Computed values

LAK on r2SCAN geometries gives an O atom (bonded to 3 In and 1 Ga; to 1 In and 2 Ga without the defect; 1.79 Å from the defect) at an O vacancy (charge +2; the missing O was bonded to 2 In and 1 Ga; nearest metals Ga at 2.3 Å, In at 2.5 Å, In at 2.5 Å, Ga at 2.6 Å and In at 2.9 Å) in amorphous oxide of In and Ga in the atomic ratio 3:1 (remark: such values missed their lab check; a learned potential made the glass) a nuclear quadrupole coupling constant C_Q of ¹⁷O of 3.00 MHz.